First-principles data

[DFT-PBEsol] Mg3Al2P4 [C2/c]: energy at which optical absorption first reaches 10 per micrometre = 2.595 eV, R(589 nm) = 34.73 %, real refractive index (589 nm) = 3.868, 589 nm extinction coefficient = 0.093, real refractive index (193 nm) = 1.149, 193 nm extinction coefficient = 2.621
[LAK] Rb2Au6SnSi [R3m]: energy at which optical absorption first reaches 10 per micrometre = 0.923 eV, R(589 nm) = 41.80 %, real refractive index (589 nm) = 2.880, 589 nm extinction coefficient = 2.177, real refractive index (193 nm) = 1.178, 193 nm extinction coefficient = 1.393
[LDA+U] Ti4Co3IrBi4 [P-43m]: energy at which optical absorption first reaches 10 per micrometre = 1.559 eV, R(589 nm) = 61.48 %, real refractive index (589 nm) = 5.320, 589 nm extinction coefficient = 3.912, real refractive index (193 nm) = 1.454, 193 nm extinction coefficient = 2.089
[vdW-DF-cx] Ba2BiTaO6 [R-3]: energy at which optical absorption first reaches 10 per micrometre = 3.194 eV, R(589 nm) = 19.41 %, real refractive index (589 nm) = 2.575, 589 nm extinction coefficient = 0.000, real refractive index (193 nm) = 1.779, 193 nm extinction coefficient = 1.327
[B1WC] Be2Zn2STe3 [Pmm2]: energy at which optical absorption first reaches 10 per micrometre = 3.602 eV, R(589 nm) = 21.91 %, real refractive index (589 nm) = 2.760, 589 nm extinction coefficient = 0.000, real refractive index (193 nm) = 2.203, 193 nm extinction coefficient = 2.671
[DFT-HSE06] LiAg2Cl3 [Fmmm]: energy at which optical absorption first reaches 10 per micrometre = 4.941 eV, R(589 nm) = 10.45 %, real refractive index (589 nm) = 1.956, 589 nm extinction coefficient = 0.000, real refractive index (193 nm) = 2.235, 193 nm extinction coefficient = 0.935
[r²SCANh] Cu2HgSiSe4 [Pmn21]: energy at which optical absorption first reaches 10 per micrometre = 2.114 eV, R(589 nm) = 28.94 %, real refractive index (589 nm) = 3.257, 589 nm extinction coefficient = 0.461, real refractive index (193 nm) = 2.284, 193 nm extinction coefficient = 1.458
[r²SCAN+D3(BJ)] Se [Cmcm]: energy at which optical absorption first reaches 10 per micrometre = 1.462 eV, R(589 nm) = 41.22 %, real refractive index (589 nm) = 4.143, 589 nm extinction coefficient = 1.320, real refractive index (193 nm) = 1.988, 193 nm extinction coefficient = 0.595 [experimental value: Se (amorphous, glassy): refractive index = 2.94 (at 400 nm)]
[M05-2X] InSbSSe2 [P3m1]: energy at which optical absorption first reaches 10 per micrometre = 3.639 eV, R(589 nm) = 27.21 %, real refractive index (589 nm) = 3.181, 589 nm extinction coefficient = 0.000, real refractive index (193 nm) = 2.283, 193 nm extinction coefficient = 3.438
[DFT-HSE06] W3MoO12 [I4mm], +2.4% strain along the [100] axis, no transverse cell relaxation: energy at which optical absorption first reaches 10 per micrometre = 2.631 eV, R(589 nm) = 18.73 %, real refractive index (589 nm) = 2.526, real refractive index (193 nm) = 1.983, 193 nm extinction coefficient = 1.510
[DFT-r2SCAN] Ca2ZnWO6 [I4/m]: energy at which optical absorption first reaches 10 per micrometre = 3.660 eV, R(589 nm) = 15.73 %, real refractive index (589 nm) = 2.314, 589 nm extinction coefficient = 0.000, real refractive index (193 nm) = 1.683, 193 nm extinction coefficient = 0.524
[DFT-PBEsol] La4GeZrO10 [Amm2]: energy at which optical absorption first reaches 10 per micrometre = 4.306 eV, R(589 nm) = 13.65 %, real refractive index (589 nm) = 2.172, 589 nm extinction coefficient = 0.000, real refractive index (193 nm) = 2.254, 193 nm extinction coefficient = 1.168
[DD-r²SCANH] HgCN2 [P2_1/c], -1% equibiaxial strain in (001): energy at which optical absorption first reaches 10 per micrometre = 4.604 eV, R(589 nm) = 12.88 %, real refractive index (589 nm) = 2.119, 589 nm extinction coefficient = 0.000, real refractive index (193 nm) = 2.020, 193 nm extinction coefficient = 1.089
[DFT-PBEsol] BaBiCuTe3 [Cmcm], at the lattice parameters of BaYCuTe3: energy at which optical absorption first reaches 10 per micrometre = 1.597 eV, R(589 nm) = 51.83 %, real refractive index (589 nm) = 5.412, 589 nm extinction coefficient = 1.955, real refractive index (193 nm) = 1.129, 193 nm extinction coefficient = 1.960
[DFT-r2SCAN] AgAlS2 [R3m]: energy at which optical absorption first reaches 10 per micrometre = 3.203 eV, R(589 nm) = 23.21 %, real refractive index (589 nm) = 2.860, 589 nm extinction coefficient = 0.002, real refractive index (193 nm) = 2.817, 193 nm extinction coefficient = 1.854 [experimental value: AgAlS2 (chalcopyrite, I-42d): refractive index = 2.3]
[HSEsol] epsilon-FeSi [P213], -3% biaxial strain in the (110) plane: energy at which optical absorption first reaches 10 per micrometre = 1.437 eV, R(589 nm) = 45.27 %, real refractive index (589 nm) = 4.702, 589 nm extinction coefficient = 1.362, real refractive index (193 nm) = 3.008, 193 nm extinction coefficient = 1.856
[rev-vdW-DF2] GeH4 [C2/c]: energy at which optical absorption first reaches 10 per micrometre = 3.262 eV, R(589 nm) = 16.40 %, real refractive index (589 nm) = 2.359, 589 nm extinction coefficient = 0.058, real refractive index (193 nm) = 1.531, 193 nm extinction coefficient = 1.031
[MGGAC] chalcopyrite ZnSnP2, +2% equibiaxial strain in (001): energy at which optical absorption first reaches 10 per micrometre = 2.732 eV, R(589 nm) = 29.42 %, real refractive index (589 nm) = 3.367, 589 nm extinction coefficient = 0.102, real refractive index (193 nm) = 1.665, 193 nm extinction coefficient = 2.550
[DFT-r2SCAN] BiNbO4 [C2/c]: energy at which optical absorption first reaches 10 per micrometre = 3.170 eV, R(589 nm) = 20.62 %, real refractive index (589 nm) = 2.663, 589 nm extinction coefficient = 0.000, real refractive index (193 nm) = 2.482, 193 nm extinction coefficient = 1.510
[GW (G0W0@PBEsol)] Sr2OTe [P4/nmm]: energy at which optical absorption first reaches 10 per micrometre = 4.221 eV, R(589 nm) = 14.24 %, real refractive index (589 nm) = 2.212, 589 nm extinction coefficient = 0.000, real refractive index (193 nm) = 2.457, 193 nm extinction coefficient = 1.386
[r²SCAN0] SnGe3Se3Te [Amm2], +2% equibiaxial strain in (100): energy at which optical absorption first reaches 10 per micrometre = 1.566 eV, R(589 nm) = 59.97 %, real refractive index (589 nm) = 6.822, 589 nm extinction coefficient = 2.645, real refractive index (193 nm) = 1.069, 193 nm extinction coefficient = 2.144
[DFT-r2SCAN] AuRhO2 [R-3m], +3.6% shear strain between [1-100] and [0001]: energy at which optical absorption first reaches 10 per micrometre = 1.538 eV, R(589 nm) = 41.41 %, real refractive index (589 nm) = 3.587, 589 nm extinction coefficient = 1.856, real refractive index (193 nm) = 1.829, 193 nm extinction coefficient = 1.214
[OFR2] CaH2 [P42/mnm]: energy at which optical absorption first reaches 10 per micrometre = 4.060 eV, R(589 nm) = 10.02 %, real refractive index (589 nm) = 1.926, 589 nm extinction coefficient = 0.000, real refractive index (193 nm) = 1.872, 193 nm extinction coefficient = 0.738
[r²SCAN+rVV10] SiC2N4 [Pn-3m], (111) plane strained biaxially by +3.6%, remaining dimensions unchanged: energy at which optical absorption first reaches 10 per micrometre = 4.763 eV, R(589 nm) = 6.639 %, real refractive index (589 nm) = 1.694, 589 nm extinction coefficient = 0.000, real refractive index (193 nm) = 1.217, 193 nm extinction coefficient = 1.252
[DFT-HSE06] InGa6P4Sb3 [Cm], +1.5% uniaxial strain along [010], other dimensions held: energy at which optical absorption first reaches 10 per micrometre = 2.237 eV, R(589 nm) = 35.62 %, real refractive index (589 nm) = 3.922, 589 nm extinction coefficient = 0.381, real refractive index (193 nm) = 1.337, 193 nm extinction coefficient = 2.793
[GW (G0W0@r²SCAN)] Li8SnGeO8 [Amm2], +3% shear strain between [010] and [001]: energy at which optical absorption first reaches 10 per micrometre = 6.361 eV, R(589 nm) = 5.950 %, real refractive index (589 nm) = 1.645, 589 nm extinction coefficient = 0.000, real refractive index (193 nm) = 1.994, 193 nm extinction coefficient = 0.171
[DFT-PBEsol] HfGeO4 [C2/m], at the lattice parameters of TiGeO4: energy at which optical absorption first reaches 10 per micrometre = 4.723 eV, R(589 nm) = 12.85 %, real refractive index (589 nm) = 2.118, 589 nm extinction coefficient = 0.000, real refractive index (193 nm) = 2.499, 193 nm extinction coefficient = 0.760
[DFT-HSE06] Ag2HgSiS4 [Pmn2_1], -1.5% equibiaxial strain in (001): energy at which optical absorption first reaches 10 per micrometre = 3.286 eV, R(589 nm) = 19.60 %, real refractive index (589 nm) = 2.588, 589 nm extinction coefficient = 0.044, real refractive index (193 nm) = 2.425, 193 nm extinction coefficient = 1.221
[TPSS] Ti2SiGeO8 [I-4m2], at the lattice parameters of Zr2SiGeO8: energy at which optical absorption first reaches 10 per micrometre = 2.516 eV, R(589 nm) = 24.93 %, real refractive index (589 nm) = 2.994, 589 nm extinction coefficient = 0.005, real refractive index (193 nm) = 1.112, 193 nm extinction coefficient = 1.568
[r²SCANh] IrAsTe [Pca2_1], -1.5% [010] uniaxial strain: energy at which optical absorption first reaches 10 per micrometre = 2.454 eV, R(589 nm) = 41.50 %, real refractive index (589 nm) = 4.620, 589 nm extinction coefficient = 0.061, real refractive index (193 nm) = 2.004, 193 nm extinction coefficient = 2.823
[DFT-r2SCAN] PbN3Cl [P21/m]: energy at which optical absorption first reaches 10 per micrometre = 3.318 eV, R(589 nm) = 18.42 %, real refractive index (589 nm) = 2.504, 589 nm extinction coefficient = 0.000, real refractive index (193 nm) = 1.833, 193 nm extinction coefficient = 1.595
[TASK] In4Al2NAs5 [P3m1], at a pressure of 4.5 GPa (remark: doubtful: so small a gap may close between the k-points): energy at which optical absorption first reaches 10 per micrometre = 2.951 eV, R(589 nm) = 24.97 %, real refractive index (589 nm) = 2.982, 589 nm extinction coefficient = 0.198, real refractive index (193 nm) = 2.049, 193 nm extinction coefficient = 2.489